{"formula": "Ruddlesden-Popper Sr2MoO4", "case": "under +6.75% shear between [001] and [100]", "xc": "PBE", "density of states within about 0.2 eV of the Fermi level [states/eV per atom]": 0.354}